WC run on HgZnTe2 [R3m], (11-20) surface, 11.1 Å film finished: EA = 4.12 eV
DFT (PBEsol) run on AlN, (10-10) surface, slab thickness = 13.5 Å finished: EA = 2.97 eV; vs experimental value: AlN (wurtzite, P63mc): electron affinity = 1.9 eV (298 K)
DFT (PBE) run on MgZnO2 [No. 166], (11-20) surface, slab thickness = 9.1 Å finished: EA = 3.81 eV
WC run on GaPO4 [No. 82], (100) surface, slab thickness = 7.4 Å finished: EA = 5.34 eV
DFT (LDA) run on InGaZnO4 [No. 160], (11-20) surface, slab thickness = 4.9 Å finished: EA = 4.96 eV
DFT (PBE) run on rock-salt RbF, (001) surface, slab thickness = 8.6 Å finished: EA = 0.87 eV
DFT (PBEsol) run on AlAs, (110) surface, slab thickness = 4.1 Å finished: EA = 3.79 eV; vs experimental value: AlAs (zincblende, F-43m): electron affinity = 3.5 eV (298 K)
DFT (PBE) run on Cd2Zn3Se4Te [No. 44], (100) surface, slab thickness = 4.2 Å finished: EA = 3.61 eV
DFT (LDA) run on SnBiInTe4 [R3m], sheet, 1 layer (remark: doubtful) finished: EA = 4.72 eV
PBE+D3(BJ) run on LiAgTe [F-43m], (110) surface, 9.2 Å film finished: EA = 3.17 eV
DFT (PBEsol) run on In5GaTe4Se2, sheet finished: EA = 3.95 eV
DFT (LDA) run on InGa2Al2Sb5 [No. 160], (11-20) surface, slab thickness = 4.5 Å finished: EA = 4.00 eV
r2SCAN+rVV10 run on B1 AgCl, (110) surface, slab thickness = 15.4 Å finished: EA = 4.33 eV; vs experimental value: AgCl (Fm-3m): electron affinity = 3 eV
DFT (r2SCAN) run on Y2O3 [No. 167], (0001) surface, slab thickness = 15.2 Å finished: EA = 0.74 eV; vs experimental value: Y2O3 (Ia-3): electron affinity = 1.84 eV
PW91 run on LiAsSe2 [Cc], (010) surface, 5.4 Å film finished: EA = 4.27 eV
DFT (LDA) run on orthorhombic CsPbBr3 [Pnma], (010) surface, 4.5 Å film finished: EA = 2.48 eV
DFT (LDA) run on Sb2S3 [No. 166], 2D sheet, 2 ML finished: EA = 5.23 eV
DFT (LDA) run on MoSeTe [P-3m1], sheet, 3 layers (remark: doubtful) finished: EA = 3.97 eV
optB88-vdW run on BaCl2, (001) film, about 9 Å thick, with I for the outermost Cl finished: EA = 2.36 eV
PBEsol+D3(BJ) run on Mg2Zn4S3Te3 [No. 8], (010) surface, slab thickness = 12.4 Å finished: EA = 3.79 eV
DFT (PBEsol) run on PtPdSe2Te2, 2D sheet (remark: doubtful) finished: EA = 3.84 eV
DFT (PBE) run on HgTe, (110) slab, thickness ~12 Å, Se replacing the outermost Te atoms finished: EA = 4.80 eV
DFT (LDA) run on CdZnTe2 [No. 156], (11-20) surface, slab thickness = 4.4 Å finished: EA = 3.08 eV
HSE03 run on YScInN3 [No. 44], (010) surface, slab thickness = 7.0 Å finished: EA = 2.19 eV
DFT (PBEsol) run on corundum-type In2O3, (0001) surface, slab thickness = 4.9 Å finished: EA = 4.38 eV; vs experimental value: In2O3 (Ia-3): electron affinity = 4.5 eV
PBE+D3(BJ) run on Hg2SeTe [No. 156], (11-20) surface, slab thickness = 4.5 Å finished: EA = 3.38 eV
HSE06@PBE run on HfZrO4 [Pc], (010) surface, 5.0 Å film finished: EA = 3.20 eV
r2SCAN+D3(BJ) run on tetragonal SrC2 [No. 139], (110) surface, slab thickness = 11.6 Å finished: EA = 2.80 eV
DFT (PBEsol) run on GaVC2 [No. 186], (11-20) surface, slab thickness = 5.0 Å finished: EA = 4.18 eV
DFT (PBE) run on BN, sheet finished: EA = 1.16 eV
DFT (PBEsol) run on PbZnSSe [No. 156], (11-20) surface, slab thickness = 7.9 Å (remark: doubtful: the cells may differ in a second way, such as a distortion that only some of them made, so their differences needn't come from the stated change) finished: EA = 3.87 eV
r2SCAN+D3(BJ)-ATM run on NaBaP [No. 189], (10-10) surface, slab thickness = 13.6 Å finished: EA = 1.49 eV